With transition-state theory on HSE06-D3(BJ)//r²SCAN+rVV10, we obtain for the reaction O-H* + Hf(NMe2)4 → O-Hf(NMe2)3* + HNMe2 (Hf(NMe2)4 = tetrakis(dimethylamido)hafnium) at a full inhibitor layer of bis(dimethylamino)dimethylsilane (bound by SiMe2(NMe2)2 + H* → SiC4H12N* + C2H7N; 1.7 per nm²) on OH-terminated amorphous HfO2 (6.7 OH nm⁻²) (supercell area 1.19 nm², p_gas = 10 Pa) (remark: not checked against measurements; from a constrained structure, not a true saddle; includes a rearrangement of the surface; one patch of a glass that a learned potential made; the top may be a constrained point on the way into the layer; with estimated vibrations) a log10 of the net rate per site in s⁻¹ at 150 °C, ignoring competing reactions of -8.0, a log10 of the net rate per site in s⁻¹ at 250 °C, ignoring competing reactions of -7.8 and a log10 of the net rate per site in s⁻¹ at 350 °C, ignoring competing reactions of -7.6.